Calculated properties

low-density a-InGaZnO4 model with ρ = 4.75 g·cm⁻³, In atom (with a share of the trapped electrons; neighbours O at 2.17, 2.20 and 2.20 Å; nearest metal Zn at 2.54 Å; 2.87 Å from the defect) at an O vacancy (charge 0; the missing O was bonded to 2 In, 1 Ga and 1 Zn; nearest metals Ga at 2.0 Å, Zn at 2.5 Å, In at 2.6 Å, In at 2.9 Å and Zn at 3.3 Å) | LAK ΔSCF on r2SCAN geometries (remark: not checked against measurements; a learned potential made the glass) | core-level In 3d binding-energy shift (relative to its element's mean in the defect-free film) -0.23 eV